crystal	system	method	remark	Zn 2p BE shift vs. mean Zn BE of the defect-free film [eV]
a-InGaZnO4 cooled at a rate of 270 × 10¹² K/s	Zn atom (neighbours O at 1.95, 2.01 and 2.08 Å; H at 1.64 Å; nearest metal Zn at 3.01 Å; 1.64 Å from the defect) at interstitial H (charge -1; as H on metal; nearest metals Zn at 1.6 Å, Zn at 1.8 Å, In at 2.7 Å, Zn at 3.2 Å and Zn at 3.6 Å)	r2SCAN ΔSCF	not checked against measurements; a learned potential made the glass; the structure isn't a minimum in HSE06; usually not the lowest form at this charge; without the cell's charged background, about 0.2 eV higher per unit of positive charge	-0.07